Calculated properties

Cs₂Rb₂TiO₄ in P-1, (011) face; r2SCAN; E_surf: 0.24 J m⁻²